Computed values

[r2SCAN] cadmium gallium selenide Cd₃Ga₂Se₆ in R3: calculated band gap = 1.40 eV
[G0W0@r²SCAN, before the exciton] sodium thallium sulfide NaTlS₃ in Cmc2₁: calculated band gap by G0W0, before the exciton = 1.68 eV
[r2SCAN] YSb₃Te₆ (001) in P2₁/m: surface energy = 0.13 J/m²
[r2SCAN] strontium scandium oxide Sr₃Sc₄O₉ in R3, (011̄5) surface plane: surface energy = 1.19 J/m²